Simulation summary

Compound; Symmetry; Case; Theory; Remark; Surface energy σ [J m-2]
Cs2AuH5; I4mm; (100)-oriented surface, 6.2 Å thick layer; DFT-PBEsol; -; 0.14
HfPdCuGa; F-43m; (110) surface, 4.4 Å film; PET-OMAD-S (machine-learned potential); -; 1.56
Sc2InS; R-3m; (11-20)-oriented surface, 7.1 Å thick layer; MACE-MPA-0 (machine-learned potential); -; 1.00
Mg4GaSn; P4/mmm; (101)-oriented surface, 15.2 Å thick layer; OFR2; doubtful: it includes the strain energy of another functional's geometry; 0.62
ZrNbAlC; P-6m2; (11-20)-oriented surface, 6.3 Å thick layer; DFT (LDA); doubtful: it includes the strain energy of another functional's geometry; 2.59
NbNi2Si2; I4/mmm; (100)-oriented surface, 3.6 Å thick layer; HISS; doubtful: it includes the strain energy of another functional's geometry; 2.56
Fe3Pt2Ni; P4/mmm; (110) surface, 3.7 Å film; DFT-PBEsol; -; 2.48
Rb2Au2SeTe; Amm2; (010)-oriented surface, 7.0 Å thick layer; DFT (LDA); doubtful: it includes the strain energy of another functional's geometry; 0.24
Pd3AgCu2; P-3m1; (10-10)-oriented surface, 9.4 Å thick layer; TM; doubtful: it includes the strain energy of another functional's geometry; 1.97
Ti2WCu4Al; P21/m; (010) surface, 8.4 Å film; DFT-PBEsol; -; 2.18
VPd2; Immm; (100) surface, 4.0 Å film; MEAM (force field); -; 2.17
CsCdAs; P4/nmm; (100) surface, 13.8 Å film; DFT-r2SCAN; -; 0.37
AuCu; Pm-3m; (110)-oriented surface, 4.3 Å thick layer; DFT-HSE06; doubtful: it includes the strain energy of another functional's geometry; 1.01
Ru4IrNiAl4; P4mm; (110) surface, 4.1 Å film; DFT (LDA); doubtful: it includes the strain energy of another functional's geometry; 2.67
Fe5Co6Si; Immm; (001)-oriented surface, 17.7 Å thick layer; PET-OMat-S (machine-learned potential); -; 2.36
MgY2Cu2; P4/mbm; (100)-oriented surface, 7.6 Å thick layer; DFT-r2SCAN; -; 1.32
PuPd2Si2; I4/mmm; (100)-oriented surface, 4.0 Å thick layer; MACE-MPA-0 (machine-learned potential); not the ground state; 1.31
Ni2AgSn4; R-3m; (10-11) surface, 10.9 Å film; DFT-PBEsol; -; 0.89
Ta4Cr; I4/m; (100)-oriented surface, 3.6 Å thick layer; DFT-r2SCAN; -; 2.59
Pb2SeTe; I41/amd; (001)-oriented surface, 9.4 Å thick layer; PET-MAD-S 1.6 (machine-learned potential); -; 0.28
Ta2MoFe; Fm-3m; (110)-oriented surface, 6.6 Å thick layer; DFT-PBEsol; doubtful; 3.07
FeSi2; P4/mmm; (101) surface, 4.8 Å film; SG4; doubtful: it includes the strain energy of another functional's geometry; 1.67
TiPdAu2; Pmmn; (100)-oriented surface, 9.4 Å thick layer; TM; doubtful: it includes the strain energy of another functional's geometry; 1.74
Ta2Mo; C2/m; (100)-oriented surface, 12.0 Å thick layer; HSEsol; doubtful: it includes the strain energy of another functional's geometry; 3.49